Computed values

CaF4KLaO2 (space group Cm) by HSE06 (remark: with a line 78% as strong at 956 cm⁻¹) -> frequency of the most intense Raman mode above 50 cm⁻¹ calculated with HSE06 370 cm-1
stannite CuGaS4Zn2, temperature: 300 by Boltzmann equation in the hybrid HSE06 -> average lattice thermal conductivity at 300 K (HSE06) 14.7 W/mK, phonon thermal conductivity κ_ph in the direction where it is lowest, from the Boltzmann equation with HSE06 at 300 K 14.38 W/mK, κ_L anisotropy (max/min) at 300 K from the HSE06 phonon BTE 1.07, mean ratio of phonon linewidth to phonon frequency at 300 K from the Boltzmann equation with HSE06 force constants 2.59 %, fractional contribution of the wave-like channel to κ_ph at T = 300 K (BTE, HSE06 force constants) 1.50 %